Q: What does LDA give for TiZr2O6 (space group Immm)?
A: The ΔH_f is -3.63 eV/atom.

Task: estimate the PBE+U result for Ag₂CdF₇V (space group #74).
Answer: ΔH_f -2.28 eV/atom

Q: What does MACE-MPA-0+D3(BJ) (machine-learned potential) give for double perovskite Ba₂GdO₆Sb?
A: The ΔH_f is -2.91 eV/atom.

Task: estimate the PBE result for NSiTi (space group #119).
Answer: ΔH_f -0.54 eV/atom

Q: What does PBE give for CaGa₂Mn₂ (space group #139)?
A: The ΔH_f is -0.13 eV/atom.

Task: estimate the PBE result for GdO₃Sc (space group #156).
Answer: ΔH_f -3.40 eV/atom

Q: What does PBE give for AuCuSn₈ (space group #21)?
A: The ΔH_f is -0.03 eV/atom.

Q: What does PBE give for B2 TaW?
A: The ΔH_f is -0.09 eV/atom.